{"compound": "bare W(110) versus amorphous Si3N4 with surface densities of 4.3 nm⁻² NH2 and 4.3 nm⁻² NH", "system": "initial uptake of tetrakis(dimethylamido)hafnium after the inhibitor HCOOH (100 Pa; a layer with a one-molecule gap in each cell wherever it stays), gas-phase precursor at a pressure of 10 Pa", "method": "transition-state theory on optB88-vdW//r2SCAN+rVV10 (no better than guessing on published processes)", "remark": "r2SCAN+rVV10 missed its lab check on sticking probabilities; first steps on ideal surfaces, not a film's selectivity; one patch of a glass that a learned potential made; the slab has a lower form; this approach missed its lab check on selectivity; uptake on Si3N4 is rough; uptake on W(110) may be too high", "log10(R_W(110)/R_Si3N4) for uptake at 150 °C": -6.7, "log10(R_W(110)/R_Si3N4) for uptake at 250 °C": -5.6}